Calculated properties

Q: What does r2SCAN+U give for NiMn2V3(PO4)6 in R3?
A: The average net Bader charge per Ni atom is 1.48 e, the average net Bader charge per Mn atom is 1.64 e, the average net Bader charge per V atom is 2.32 e, the average net Bader charge per P atom is 3.90 e and the average net Bader charge per O atom is -1.46 e.

Task: estimate the DFT-r2SCAN result for Y₂PdGa in P4/mmm.
Answer: formation energy -0.77 eV atom⁻¹

Q: What does DFT-r2SCAN give for Ca2RhGa3 in P63/mmc?
A: The electric field gradient (EFG) Vzz at gallium nuclei is -8.13 ×10²¹ V/m², the quadrupole asymmetry parameter for gallium is 0.00, the abs(CQ) for Ga is 33.6 MHz and the position of the highest-frequency peak in the gallium NQR spectrum is 16.8 MHz.

Task: estimate the DFT-r2SCAN result for Hf3Cu4Si6 in I4/mmm.
Answer: electric field gradient (EFG) Vzz at copper nuclei -1.09 ×10²¹ V/m², quadrupole asymmetry parameter for copper 0.53, abs(CQ) for Cu 5.82 MHz and position of the highest-frequency peak in the copper NQR spectrum 3.04 MHz